Crystal & Case & Method & Remark & Result \\
\hline
alpha-tin monoxide & F$_{O}$–In$_{Sn}$ complex, charge 0, atom: In with 3 O at 2.30 to 2.44 Å and 1 F at 2.51 Å, part of the defect & PBEsol ΔSCF on r2SCAN geometries & such values missed their lab check, which had only other elements & In 3d core-level binding energy shift relative to substitutional In on the Sn site in charge state -1 0.35 eV \\
amorphous In-Ga oxide (In:Ga = 1:5) & In atom (with a share of the trapped electrons; neighbours O at 2.16, 2.19, 2.48 and 2.56 Å; nearest metal Ga at 2.61 Å; 1.82 Å from the defect) at an O vacancy with one H 3.2 Å away (charge -1; as H on metal; the missing O was bonded to 3 Ga; the metals nearest to the vacant site are Ga at 1.6 Å, In at 1.8 Å, Ga at 2.1 Å, Ga at 3.1 Å and Ga at 3.4 Å) & r2SCAN ΔSCF & not checked against measurements; a learned potential made the glass; metals trap two of the electrons, and in HSE06 such forms are almost never as stable as charge +1; without the cell's charged background, about 0.2 eV higher per unit of positive charge & In 3d core-level binding energy shift relative to the In average in the defect-free film -0.62 eV \\
amorphous In-Ga-Zn oxide (In:Ga:Zn = 1:4:1) & metal atom (of those within 4 Å) whose 1s level changes most at an O vacancy (charge +2) & r2SCAN ΔSCF & not checked against measurements; a learned potential made the glass; without the cell's charged background, about 0.2 eV higher per unit of positive charge; some sites include a lasting rearrangement of the glass & In 3d binding energy minus its mean value in the defect-free film (averaged over 5 In sites) 0.29 eV; minimum In 3d core-level binding-energy shift over 5 In sites (relative to the In mean in the defect-free film) -0.09 eV; XPS binding-energy shift of In 3d from the indium average in the defect-free film (highest value among 5 sites where the probed atom is In) 0.70 eV \\
amorphous HfO2 on amorphous InGaZnO4 & In atom (bonded to 4 O at 2.01 to 2.18 Å; 2.4 Å from the defect's centre; 1.5 Å into the amorphous InGaZnO4 from the interface) at an O vacancy (charge 0; 2.4 Å into the amorphous InGaZnO4 from the interface) in a stack & PBEsol ΔSCF on HSE06 geometries & atoms' shifts narrowly missed their lab check; one small model of the interface; includes a wider rearrangement of the stack; atoms move off their sites & E$_{B}$ − ⟨E$_{B}$⟩ for In 3d (average taken inside the amorphous InGaZnO$_{4}$ without the defect) -0.13 eV; In 3d binding energy shift due to initial-state effects, relative to the line averaged over the interior of the amorphous InGaZnO$_{4}$ before the defect is introduced -0.07 eV; ΔBE(In 3d), final-state component, w.r.t. avg. BE inside defect-free a-InGaZnO$_{4}$ -0.06 eV \\
amorphous In-Ga-Zn oxide (In:Ga:Zn = 5:1:3) & random atom, defect-free & r2SCAN ΔSCF & not checked against measurements; a learned potential made the glass & In 3d core-level binding energy shift relative to the In average in the defect-free film (maximum over 12 sites) 0.41 eV; 1-sigma scatter of the indium 3d core-electron binding energy shift (ΔCEBE) across 12 sites 0.21 eV; ΔE$_{B}$(In 3d) relative to the In average in the defect-free film (mean of the 7 sites coordinated to 5 O) -0.03 eV; ΔE$_{B}$(In 3d) relative to the In average in the defect-free film (mean of the 5 sites coordinated to 6 O) -0.09 eV; O 1s BE shift vs. the defect-free film's O mean (average of 48 sites) -0.04 eV; O 1s core-level binding energy shift relative to the O average in the defect-free film (minimum over 48 sites) -0.88 eV \\
amorphous In-Ga oxide (In:Ga = 3:1) & In atom (with a share of the trapped electrons; neighbours O at 2.08, 2.11, 2.13 and 2.28 Å; nearest metal In at 2.94 Å; 1.83 Å from the defect) at an O vacancy (charge 0; the missing O was bonded to 3 In; nearest metals In at 1.6 Å, In at 1.8 Å, In at 2.3 Å, Ga at 3.6 Å and In at 3.8 Å) & HSE06 ΔSCF on r2SCAN geometries & not checked against measurements; a learned potential made the glass & In 3d core-level binding energy shift relative to the In average in the defect-free film -0.42 eV \\
amorphous In-Ga-Zn oxide (In:Ga:Zn = 10:1:1) & In atom (neighbours O at 2.09, 2.10, 2.14, 2.17 and 2.49 Å; nearest metal Zn at 3.22 Å; 1.8 Å from the defect) at an O vacancy (charge +2; the missing O was bonded to 3 In; nearest metals In at 1.8 Å, In at 2.4 Å, In at 2.5 Å, In at 3.2 Å and In at 3.3 Å) & r2SCAN ΔSCF & not checked against measurements; a learned potential made the glass; without the cell's charged background, about 0.2 eV higher per unit of positive charge & In 3d core-level binding energy shift relative to the In average in the defect-free film 0.62 eV \\
amorphous indium gallium zinc oxide with an atomic ratio of In:Ga:Zn = 3:2:1 & In atom (neighbours O at 2.12, 2.12, 2.19, 2.22, 2.24 and 2.49 Å; nearest metal Ga at 3.13 Å), sample 3, generated by quenching, no defect introduced & r2SCAN ΔSCF & not checked against measurements; a learned potential made the glass & In 3d core-level binding energy shift relative to the In average in the defect-free film 0.25 eV \\